Calculated properties

PrPtPdAl (space group P63mc) by PET-OMat-S (machine-learned potential) (remark: without LO-TO splitting) => highest optical phonon frequency at Γ 277 cm⁻¹
Ga2Te3 (space group P6_1, hexagonal) by LAK => calculated smallest direct gap 1.230 eV
Y5LaAs6 (space group C2/m, monoclinic) by PET-MAD-S 1.6 (machine-learned potential) => ΔHf -1.82 eV per atom
Fe3MnB4 (space group Pmm2, orthorhombic) by LDA (remark: without LO-TO splitting) => highest optical phonon frequency at Γ 756 cm⁻¹
Bi2Zr3Sb (space group Cmcm, orthorhombic), ε_[010] = -3%, uniaxial by HSE06 => calculated energy gap 0.00 eV
ScLaMg6 (space group P4/mmm, tetragonal) by r²SCAN => DOS near EF (about ±0.2 eV) 0.509 states/eV per atom
Hg3AgNb6 (space group Amm2, orthorhombic) by r²SCAN => bulk modulus B 133 GPa
CrNb3C2N2 (space group P3m1, trigonal), ferromagnetic (10-10) planes stacked antiferromagnetically by v2-sregTM => DOS near EF (about ±0.4 eV) 0.453 states/eV per atom, largest local magnetic moment (spin contribution) 1.572 Bohr magnetons
CuPTe3 (space group P4_2/mnm, tetragonal), -0.75% biaxial strain parallel to (001) by r²SCAN => lattice strain perpendicular to the (001) planes 0.730 %
BAl6P2As5 (space group Imm2, orthorhombic), +0.5% biaxial strain parallel to (001) by r²SCAN => mh* (harmonic average over directions) 0.318 m₀, total energy per atom referenced to zero strain 0.450 meV/atom, ⟨σ∥⟩ (tension positive) 0.684 GPa
GaIn2Se2S (space group P3m1, trigonal), [1-100]–[0001] shear strain: +1.2% by HSE06+D3(BJ) => calculated energy gap 1.37 eV
Al2Pt2LaAg (space group P-3m1, trigonal) by r²SCAN => ΔHf -0.96 eV per atom